Simulation summary

According to ωB97X-D3(BJ), the reactant complex of the gas-phase protolysis TiCp(OH)Cl2 + H2O → TiCp(OH)2Cl + HCl (spin multiplicity 1) has a H–Cl separation for the bond created by the reaction of 2.72 Å and a Mayer bond order of the H–Cl bond formed in the reaction of 0.03. According to ωB97X-D3(BJ), the TS of the protolysis GeCl4(g) + H2O2(g) → GeCl3OOH(g) + HCl(g) (singlet PES) has a length of the forming H–Cl bond of 1.58 Å and a Mayer bond order (MBO) of the H–Cl bond being formed of 0.48. At the ωB97X-D3(BJ) level, the gas-phase complex formed between RhCl(PF3)2 and (CH3)2NNH2 before protolysis releases HCl and leaves Rh(CH3N(CH3)NH)(PF3)2 (spin multiplicity 1) shows a H–Cl separation for the bond created by the reaction of 2.58 Å and a Mayer bond order of the H–Cl bond formed in the reaction of 0.04. At the ωB97X-D3(BJ) level, the encounter complex in the gas-phase protolytic reaction of WO2Cl2 with CH3CH2OH yielding WO2(CH3CH2O)Cl and HCl (spin multiplicity 1) shows a H–Cl separation for the bond created by the reaction of 2.42 Å and a Mayer bond order of the H–Cl bond formed in the reaction of 0.04.